Calculations on Hf2Cu3Ga in R-3m with r2SCAN yield a magnetic moment of 0.34 Bohr magnetons per atom.